r2SCAN on r2SCAN+rVV10 geometries gives a vacuum-separated Hf$_{0.5}$Zr$_{0.5}$O$_2$ (001) slab containing 6 cation layers and constructed from the monoclinic structure (space group P21/c) (Hf and Zr in alternate planes, 2×1 cell, bare, doped with 1 Zn for Hf and 1 O vacancy per 53 Å² cell, dopants in the middle layers) (remark: not checked against measurements) a Zn incorporation energy (source: wurtzite ZnO, sink: monoclinic HfO$_2$) of 1.510 eV per Zn.